Ti₃Ta₂Al₁₁ (P4mm) was studied in DFT (PBEsol), where its density of states within about 0.4 eV of the Fermi level equals 0.405 states/eV per atom.
Within DFT (PBEsol), NbW₂MoSi₈ (Cmmm) (+3% (100) biaxial strain) (remark: doubtful: the average over energy may be far from the value at the Fermi level itself, and can even change the other way) is found to have a density of states within about 0.4 eV of the Fermi level of 0.253 states/eV per atom.